Within HSE06 (relaxed in HSE06), a single Cl-for-O substitution in an amorphous InGaZnO4 model obtained by cooling at 270 K ps⁻¹ (Fermi level at Ec, μ referenced to ½E[Cl2] and ½E[O2]) (remark: a learned potential made the glass; not checked against measurements; some of its traps are shallow in r2SCAN, and may ionise in a larger cell) is found to have a standard deviation of the defect formation energy across sites (q = -1) of 0.87 eV.